Calculations on the reaction NiCl2* + B* → NiCl* + BCl* on the Ni(111) surface with r2SCAN+rVV10//rev-vdW-DF2 (remark: the same calculation in rev-vdW-DF2 missed its lab check; the saddle is only one stage's, and another may be higher; a lower path, on which other bonds change too, may exist; DFT didn't follow the whole path) yield an activation barrier with respect to the separately adsorbed reactants of 0.63 eV.
Calculations on the reaction NiCl* + H* → Ni* + HCl* on Al-terminated Ni2Al3(10-11) with r2SCAN+rVV10//rev-vdW-DF2 (remark: the same calculation in rev-vdW-DF2 missed its lab check; the path's real top is probably higher; only an estimate, as no saddle converged) yield an activation barrier with respect to the separately adsorbed reactants of 2.70 eV.
Calculations on the reaction hfac* + H2O* → Hhfac* + OH* on Rh(100) (Hhfac: hexafluoroacetylacetone (enol), hfac: hexafluoroacetylacetonate) with optB88-vdW//rev-vdW-DF2 (remark: the same calculation in rev-vdW-DF2 missed its lab check; a lower minimum lies just before the saddle) yield an activation barrier with respect to the separately adsorbed reactants of 0.02 eV.
Calculations on the reaction Al(C2H5)3I* + Cu* → Al(C2H5)2I* + Cu(C2H5)* on Al/Cu-terminated η2-CuAl(001) (axes b < c < a) with RPBE//rev-vdW-DF2 (remark: the path's real top is probably higher; only an estimate, as no saddle converged) yield an activation barrier with respect to the separately adsorbed reactants of 0.77 eV.